First-principles data

Formula & Space group & Theory & Remark & Net moment [μB/atom] \\
\hline
MoMn & P4/nmm & r²SCAN & not the ground state; doubtful & 1.00 \\